Compound; Symmetry; Functional; Remark; Result
ordered Ba0.5Sr1.5Sn; Pmc21; r2SCAN; signs depend on the cell's orientation; "e15 coefficient 0.15 C m⁻²; e24 coefficient -0.07 C m⁻²; e31 coefficient 0.03 C m⁻²; e32 coefficient -0.11 C m⁻²; e33 coefficient 0.14 C m⁻²"
YBi3V4O16; C222; r2SCAN; signs depend on the cell's orientation; "e14 coefficient -0.19 C m⁻²; e25 coefficient 0.19 C m⁻²; e36 coefficient 0.10 C m⁻²"
AlAs3O9; Cc; r2SCAN; signs depend on the cell's orientation; "e31 coefficient -0.02 C m⁻²; e32 coefficient -0.15 C m⁻²; e33 coefficient 0.03 C m⁻²; e35 coefficient 0.08 C m⁻²"
V3MoO6; R3; PBEsol+U; signs depend on the cell's orientation; "e11 coefficient 0.21 C m⁻²; e14 coefficient -0.71 C m⁻²; e15 coefficient -0.07 C m⁻²; e22 coefficient -0.11 C m⁻²; e31 coefficient -0.38 C m⁻²; e33 coefficient -0.48 C m⁻²"
AgGa5S8; P-42m; r2SCAN; signs depend on the cell's orientation; "e14 coefficient -0.12 C m⁻²; e36 coefficient -0.14 C m⁻²"
ordered Hg0.25Cd0.75Te; P-43m; r²SCAN+rVV10 and r²SCAN; signs depend on the cell's orientation; e14 coefficient 0.09 C m⁻²
Sc11Nb3O24; P1; r2SCAN; signs depend on the cell's orientation; "e31 coefficient -0.01 C m⁻²; e32 coefficient -0.48 C m⁻²; e33 coefficient -0.29 C m⁻²; e34 coefficient 0.42 C m⁻²; e35 coefficient 0.40 C m⁻²; e36 coefficient -0.19 C m⁻²"
BaGa2GeS6; P1; r2SCAN; signs depend on the cell's orientation; "e21 coefficient -0.09 C m⁻²; e22 coefficient 0.27 C m⁻²; e23 coefficient 0.15 C m⁻²; e24 coefficient 0.07 C m⁻²; e25 coefficient 0.21 C m⁻²; e26 coefficient 0.08 C m⁻²"
Mg3TeSe2; Cc; r²SCAN+rVV10 and r²SCAN; signs depend on the cell's orientation; "e11 coefficient 0.17 C m⁻²; e12 coefficient -0.17 C m⁻²; e13 coefficient -0.01 C m⁻²; e15 coefficient 0.12 C m⁻²; e24 coefficient 0.13 C m⁻²; e26 coefficient -0.18 C m⁻²"
Ag2AsPS4; P1; r²SCAN+rVV10 and r²SCAN; signs depend on the cell's orientation; "e21 coefficient -0.12 C m⁻²; e22 coefficient -0.32 C m⁻²; e23 coefficient -0.17 C m⁻²; e24 coefficient 0.04 C m⁻²; e25 coefficient -0.03 C m⁻²; e26 coefficient 0.07 C m⁻²"
YAgCr2O8; I-4; r2SCAN; signs depend on the cell's orientation; "e14 coefficient 0.00 C m⁻²; e15 coefficient 0.03 C m⁻²; e31 coefficient 0.05 C m⁻²; e36 coefficient 0.16 C m⁻²"
BaAgB3S6; Cc; r2SCAN; signs depend on the cell's orientation; "e11 coefficient 0.08 C m⁻²; e12 coefficient -0.17 C m⁻²; e13 coefficient -0.01 C m⁻²; e15 coefficient -0.01 C m⁻²; e24 coefficient 0.01 C m⁻²; e26 coefficient -0.09 C m⁻²"
CaLa2HfO6; R3; r2SCAN; signs depend on the cell's orientation; "e11 coefficient -0.13 C m⁻²; e14 coefficient -0.04 C m⁻²; e15 coefficient -0.54 C m⁻²; e22 coefficient -0.10 C m⁻²; e31 coefficient -0.70 C m⁻²; e33 coefficient -2.21 C m⁻²"
Ba5Mo2O10; Cc; r²SCAN+U and PBEsol+U; signs depend on the cell's orientation; "e31 coefficient 0.19 C m⁻²; e32 coefficient 0.17 C m⁻²; e33 coefficient 0.02 C m⁻²; e35 coefficient -0.02 C m⁻²"
BaAu2SnSeS3; P1; r²SCAN+rVV10 and r²SCAN; signs depend on the cell's orientation; "e11 coefficient 0.12 C m⁻²; e12 coefficient 0.06 C m⁻²; e13 coefficient -0.12 C m⁻²; e14 coefficient 0.01 C m⁻²; e15 coefficient 0.02 C m⁻²; e16 coefficient -0.02 C m⁻²"
Pb2ZrTiO6; P4mm; r2SCAN; signs depend on the cell's orientation; "e15 coefficient 6.52 C m⁻²; e31 coefficient 0.94 C m⁻²; e33 coefficient 3.19 C m⁻²"
Cu2InAlSe3S; P1; r2SCAN; signs depend on the cell's orientation; "e31 coefficient 0.01 C m⁻²; e32 coefficient 0.00 C m⁻²; e33 coefficient 0.00 C m⁻²; e34 coefficient -0.01 C m⁻²; e35 coefficient 0.00 C m⁻²; e36 coefficient 0.15 C m⁻²"
YAgMgF6; P42nm; r2SCAN; signs depend on the cell's orientation; "e15 coefficient -0.04 C m⁻²; e31 coefficient -0.06 C m⁻²; e33 coefficient 0.13 C m⁻²"
Ba3SrMo4O16; P1; r2SCAN; signs depend on the cell's orientation; "e31 coefficient 0.00 C m⁻²; e32 coefficient 0.04 C m⁻²; e33 coefficient -0.04 C m⁻²; e34 coefficient -0.03 C m⁻²; e35 coefficient -0.04 C m⁻²; e36 coefficient -0.04 C m⁻²"
SrV3(BO3)4; P1; PBEsol+U; signs depend on the cell's orientation; "e11 coefficient -0.42 C m⁻²; e12 coefficient -0.62 C m⁻²; e13 coefficient -0.45 C m⁻²; e14 coefficient -0.02 C m⁻²; e15 coefficient 0.06 C m⁻²; e16 coefficient -0.31 C m⁻²"
SrCaB5O9Cl·H2O; P1; r2SCAN; signs depend on the cell's orientation; "e31 coefficient -0.13 C m⁻²; e32 coefficient -0.07 C m⁻²; e33 coefficient 0.80 C m⁻²; e34 coefficient 0.11 C m⁻²; e35 coefficient -0.09 C m⁻²; e36 coefficient -0.07 C m⁻²"
La2Mo2O9; P1; r2SCAN; signs depend on the cell's orientation; "e21 coefficient 0.50 C m⁻²; e22 coefficient -0.34 C m⁻²; e23 coefficient 0.16 C m⁻²; e24 coefficient 0.37 C m⁻²; e25 coefficient -0.06 C m⁻²; e26 coefficient -0.39 C m⁻²"
CaAs2S4; P1; r²SCAN+rVV10 and r²SCAN; signs depend on the cell's orientation; "e31 coefficient 1.04 C m⁻²; e32 coefficient 0.22 C m⁻²; e33 coefficient 0.48 C m⁻²; e34 coefficient 0.23 C m⁻²; e35 coefficient -0.33 C m⁻²; e36 coefficient -0.22 C m⁻²"
CsCd(NO2)3; R3; r2SCAN; signs depend on the cell's orientation; "e11 coefficient 0.09 C m⁻²; e14 coefficient 0.01 C m⁻²; e15 coefficient -0.01 C m⁻²; e22 coefficient 0.01 C m⁻²; e31 coefficient -0.05 C m⁻²; e33 coefficient 0.00 C m⁻²"
SeS; C2; r²SCAN+rVV10 and r²SCAN; signs depend on the cell's orientation; "e34 coefficient 0.12 C m⁻²; e36 coefficient 0.10 C m⁻²"
BiZnO3; R3; r2SCAN; signs depend on the cell's orientation; "e11 coefficient -0.16 C m⁻²; e14 coefficient 0.29 C m⁻²; e15 coefficient -0.49 C m⁻²; e22 coefficient 0.12 C m⁻²; e31 coefficient -1.42 C m⁻²; e33 coefficient -0.82 C m⁻²"
Zr2TiPt4Sb4; I-42m; r2SCAN; signs depend on the cell's orientation; "e14 coefficient -0.09 C m⁻²; e36 coefficient -0.04 C m⁻²"
ordered FeSe1.5S0.5; Pm; r2SCAN; signs depend on the cell's orientation; "e11 coefficient 0.03 C m⁻²; e12 coefficient 0.18 C m⁻²; e13 coefficient 0.06 C m⁻²; e15 coefficient 0.05 C m⁻²; e24 coefficient 0.04 C m⁻²; e26 coefficient 0.03 C m⁻²"
BaAlGeH; P3m1; r2SCAN; signs depend on the cell's orientation; "e15 coefficient 0.16 C m⁻²; e22 coefficient 0.15 C m⁻²; e31 coefficient -0.28 C m⁻²; e33 coefficient -0.28 C m⁻²"
Zn2SiO4; I-42d; r2SCAN; signs depend on the cell's orientation; "e14 coefficient -0.06 C m⁻²; e36 coefficient 0.62 C m⁻²"
BaAl(BO3)F2; P-62c; r2SCAN; signs depend on the cell's orientation; e11 coefficient 0.13 C m⁻²
Ag2In2TeS3; C2; r²SCAN+rVV10 and r²SCAN; signs depend on the cell's orientation; "e34 coefficient 0.25 C m⁻²; e36 coefficient 0.17 C m⁻²"